Calculated properties

When Au2Cu2SnSb (I4mm, no. 107) is calculated with HSE06 (remark: without LO-TO splitting), the highest optical phonon frequency at Γ is 174 cm⁻¹. When TaNiSi (F-43m, no. 216) ((001) biaxial strain, ε = +2%) is calculated with HSE06 (remark: without LO-TO splitting), the highest optical phonon frequency at Γ is 326 cm⁻¹. When Ca2InNi2 (Immm, no. 71) is calculated with BEEF-vdW (remark: without LO-TO splitting), the highest optical phonon frequency at Γ is 187 cm⁻¹. When KVI3 (P6_3/mmc, no. 194) is calculated with HSE06 (remark: not the ground state; without LO-TO splitting), the highest optical phonon frequency at Γ is 231 cm⁻¹. When Ag4SrSb2 (R-3m) is calculated with r2SCAN (remark: without LO-TO splitting), the highest optical phonon frequency at Γ is 140 cm⁻¹. We ran SOGGA11 on K2TeBr4I2 (I4/m, no. 87) (remark: without LO-TO splitting) and found that its highest optical phonon frequency at Γ is 188 cm⁻¹. When BaSrCa2Bi2O (I4mm, no. 107) is calculated with BLYP (remark: without LO-TO splitting), the highest optical phonon frequency at Γ is 290 cm⁻¹. When Sr2Ag2Al (Immm) is calculated with HSE12s (remark: without LO-TO splitting), the highest optical phonon frequency at Γ is 212 cm⁻¹. We ran HSE06 on Li2InGaS4 (I-4, no. 82) (remark: without LO-TO splitting) and found that its highest optical phonon frequency at Γ is 378 cm⁻¹. We ran PET-OMat-S (machine-learned potential) on Ti3Mo2Co (P4/mmm) (remark: without LO-TO splitting) and found that its highest optical phonon frequency at Γ is 274 cm⁻¹. We ran HSE06 on Zn3CdGa2P2N8 (P1) (remark: without LO-TO splitting) and found that its highest optical phonon frequency at Γ is 962 cm⁻¹. When K2NaSbO4 (I-4, no. 82) is calculated with r2SCAN+D3(BJ) (remark: without LO-TO splitting), the highest optical phonon frequency at Γ is 726 cm⁻¹. When AlB2P2As (Imm2, no. 44) is calculated with N12 (remark: without LO-TO splitting), the highest optical phonon frequency at Γ is 705 cm⁻¹. When GaAlB2P4 (Amm2, no. 38) ((001) biaxial strain, ε = -2%) is calculated with r2SCAN (remark: without LO-TO splitting), the highest optical phonon frequency at Γ is 695 cm⁻¹. We ran PET-OMat-S (machine-learned potential) on Ga3Al2BAs6 (P3m1, no. 156) (remark: without LO-TO splitting) and found that its highest optical phonon frequency at Γ is 614 cm⁻¹. We ran r2SCAN on Na4H3F (I4/mmm, no. 139) (remark: without LO-TO splitting) and found that its highest optical phonon frequency at Γ is 859 cm⁻¹.